Calculated properties

RPBE ΔSCF on r²SCAN+rVV10 geometries gives a surface Ta atom (bonded to 10 Ta, and to C and O of the adsorbate; 0.1 Å above the adsorbate-free surface's top heavy atom) beside intact adsorbed acetic acid on clean Ta(110) surface (surface coverage 0.81 nm⁻²) (remark: at best metastable, as a reacted form is lower) a core-level Ta 4f7/2 binding energy (from the Fermi level, calibrated to one measured line) of 22.14 eV and a core-level Ta 4f7/2 binding-energy shift (relative to the substrate's own line) of 0.57 eV.

binary-encounter-Bethe (BEB) theory on G0W0 levels//ωB97X-D3(BJ) gives gaseous BF3(py) (name: trifluoro(pyridine)boron) (remark: not checked against measurements) an electron energy at the peak of the ionization cross section of 92 eV.